Computed values

monoclinic Ge₄SSe₃ in Pm, no. 6 (+1% (001) biaxial strain) was studied in rev-vdW-DF2, where its lattice parameter along the a axis equals 4.416 Å, its cell parameter along the b axis equals 3.880 Å, its unit cell dimension c equals 10.88 Å, its density equals 4.981 g/cm3, its average nearest-neighbour interatomic distance equals 2.540 Å and its distance from germanium to the closest atom in its first coordination shell equals 2.430 Å.
A sheet of BiSb3Se3Te3 (+3% uniaxial strain in its plane, at right angles to a shortest lattice vector, other dimensions held) was studied in PBE+D3(BJ) (remark: doubtful), where its electron affinity χ equals 5.0 eV.
rhombohedral Hf₅Al₂C₃ in R3̄m, no. 166 was studied in SevenNet-l3i5 (machine-learned potential), where its elastic constant C44 equals 73.30 GPa.
zinc-blende ZnS was studied in Stillinger-Weber (force field), where its structural energy difference relative to the R3m form equals -0.01 meV per atom.
tetragonal Fe₂Co₅ in I4/mmm, no. 139 (biaxially strained by -1.5% in the (001) plane, cell otherwise fixed) was studied in DFT (LDA) (remark: doubtful), where its electronic DOS in a window of about ±0.2 eV centered on the Fermi energy equals 1.518 states/eV per atom, its spin polarisation near the Fermi level equals -6.13 %, its largest local magnetic moment (spin contribution) equals 1.172 μB, its energy relative to the unstrained structure equals 8.289 meV per atom and its mean biaxial stress (tension positive) equals -9.669 GPa.
Within SevenNet-l3i5 (machine-learned potential), monoclinic Au₃Cu₅O₄ in C2, no. 5 is found to have a frequency of the lowest Γ-point optical mode (negative values denote imaginary frequencies) of 14.72 cm^-1.
Within rev-vdW-DF2, monoclinic TiPtS₂Se₂ in P2/m, no. 10 (remark: doubtful: the gap is so narrow that the bands may be inverted) is found to have a direction-averaged hole mass mh (harmonic mean) of 0.395 m_0.
Within DFT-PBEsol, tetragonal ThFe₄Al₈ in I4/mmm, no. 139 is found to have a speed of sound (shear waves, polycrystal) of 3.991 km s⁻¹ and a Debye characteristic temperature from elastic data of 538.4 K.
Within DFT-PBE, orthorhombic Ba₂BiNbO₆ in Pmm2, no. 25 is found to have a direction-averaged hole mass mh (harmonic mean) of 0.923 m_0.
Within PBE+D3(BJ), rhombohedral Cd₂PI in R3m, no. 160 (-0.5% (0001) biaxial strain) is found to have a frequency of the lowest Γ-point optical mode (negative values denote imaginary frequencies) of 32.96 cm^-1.
Within PBE+D3(BJ), cubic CsO₄Cl (uniaxial [110] strain of +0.5%) is found to have a calculated band-gap energy of 5.4 eV.
trigonal InAl₂Sb₃ in P3m1, no. 156 (3 GPa) was studied in MACE-MPA-0+D3(BJ) (machine-learned potential) (remark: without LO-TO splitting), where its highest phonon wavenumber at q = 0 (without LO–TO splitting) equals 325 cm^-1.
cubic barium titanate (sheared by +3.6% between the [110] and [001] axes) was studied in mBJ (remark: doubtful), where its direction-averaged hole mass mh (harmonic mean) equals 1.408 m_0.
Within DFT-r2SCAN, LiPbCrF6 in P-31c is found to have a largest local magnetic moment (spin contribution) of 2.870 μB.
Within DFT (LDA), monoclinic Cs₂Cd₂Sb₂SeS₅ in Cm, no. 8 is found to have a direction-averaged hole mass mh (harmonic mean) of 0.611 m_0.
cubic SrCaFeBiO₆ in F4̄3m, no. 216 (using the BaCaFeBiO₆ cell parameters) was studied in vdW-DF-cx, where its magnetic moment equals 0.3 μB per atom.
Within PET-OMat-S (machine-learned potential), trigonal SnSi₂Ge₃ in P3m1, no. 156 is found to have a V/N of 24 A^3/atom.
LaTiGe in P4/nmm was studied in DFT-PBEsol, where its magnetic moment equals 0.0 μB per atom.
trigonal Ti₂VS₂Se₄ in P3m1, no. 156 was studied in DFT-HSE06, where its magnetic moment equals 0.1 μB per atom.
monoclinic Zn₂HfSnN₄ in Pc, no. 7 (4 GPa) was studied in DFT-PBE, where its V/N equals 13 A^3/atom.
Within DFT-r2SCAN, hexagonal Mg₂Cr₃O₈ in P6₃mc, no. 186 is found to have a largest local magnetic moment (spin contribution) of 2.230 μB.
Within MACE-MPA-0 (machine-learned potential), an ultrathin sheet of SnSSe (in-plane εxx = εyy = +2.4%) is found to have an energy relative to the unstrained structure of 11.14 meV per atom and an average in-plane stress (tensile positive) of 1.693 N/m.
monoclinic Pt₂PdSi in P2₁/m, no. 11 was studied in DFT-PBEsol, where its density equals 13.82 g/cm3, its average nearest-neighbour interatomic distance equals 2.458 Å, its lattice parameter along the a axis equals 5.460 Å, its cell parameter along the b axis equals 3.473 Å, its unit cell dimension c equals 6.652 Å and its β (conventional cell) equals 91.33 deg.
hcp ruthenium (-2.4% (101̄0) biaxial strain) was studied in EAM (force field), where its frequency of the lowest Γ-point optical mode (negative values denote imaginary frequencies) equals 107.1 cm^-1.